Task: estimate the r2SCAN meta-GGA result for PmNiSi3 (promethium nickel silicide) (space group I4mm, no. 107).
Answer: crystal density 5.88 g cm⁻³, energy relative to competing phases 59 meV/atom and density of states at the Fermi level 0.24 per eV per atom

Task: estimate the r2SCAN meta-GGA result for La16FeO16Se3S8 (space group Cm, no. 8).
Answer: crystal density 5.52 g cm⁻³, energy relative to competing phases 93 meV/atom and E_coh 6.36 eV per atom

Experiment gives HfN (Fm-3m) a cohesive energy of 371 kcal/mol. Experiment gives HfN (fcc, Fm-3m) a density of 13.94 g/cm³.
Task: estimate the r2SCAN meta-GGA result for HfN (hafnium nitride) (space group P6_3/mmc, no. 194).
Answer: crystal density 13.77 g cm⁻³, energy relative to competing phases -65 meV/atom, E_coh 7.56 eV per atom and density of states at the Fermi level 0.10 per eV per atom

Q: What does r2SCAN meta-GGA give for CuNbS2 (copper niobium sulfide) (space group P6_3/mmc, no. 194)?
A: The crystal density is 5.10 g cm⁻³, the energy relative to competing phases is 86 meV/atom and the E_coh is 4.98 eV per atom.

Task: estimate the r2SCAN+U result for Li3Mn2(P2O7)2 (space group P1, no. 1).
Answer: crystal density 2.95 g cm⁻³ and energy relative to competing phases 13 meV/atom

As measured, CoIn2 (Fddd) has a density of 8.68 g/cm³ (CuMg2 type).
Q: What does r2SCAN meta-GGA give for intermetallic CoIn2 (space group Fddd, no. 70)?
A: The crystal density is 8.64 g cm⁻³, the energy relative to competing phases is 55 meV/atom, the E_coh is 3.13 eV per atom and the density of states at the Fermi level is 0.50 per eV per atom.

Q: What does r2SCAN+rVV10 give for Ba5Nb4O15 (barium niobium oxide) (space group P-3m1, no. 164)?
A: The crystal density is 6.31 g cm⁻³, the energy relative to competing phases is -58 meV/atom and the E_coh is 6.63 eV per atom.

Q: What does r2SCAN+rVV10 give for 6H-BaTcO3?
A: The crystal density is 7.02 g cm⁻³, the energy relative to competing phases is -73 meV/atom and the E_coh is 5.97 eV per atom.

Task: estimate the r2SCAN meta-GGA result for tau7-Fe2Al3Si3.
Answer: crystal density 4.43 g cm⁻³, energy relative to competing phases 15 meV/atom, E_coh 4.48 eV per atom and density of states at the Fermi level 0.24 per eV per atom

Q: What does DFT (PBEsol) give for Hf3Ge2 (hafnium germanide) (space group P4/mbm, no. 127)?
A: The crystal density is 12.34 g cm⁻³, the energy relative to competing phases is -11 meV/atom and the density of states at the Fermi level is 0.69 per eV per atom.

Q: What does r2SCAN+U give for Na6Ni3MnSb2O12 (space group P2, no. 3)?
A: The crystal density is 5.04 g cm⁻³ and the energy relative to competing phases is 4 meV/atom.

Q: What does r2SCAN+rVV10 give for Cs3Ag2F6 (cesium silver fluoride) (space group I4/mmm, no. 139)?
A: The crystal density is 5.35 g cm⁻³, the energy relative to competing phases is 24 meV/atom, the E_coh is 3.51 eV per atom and the density of states at the Fermi level is 0.15 per eV per atom.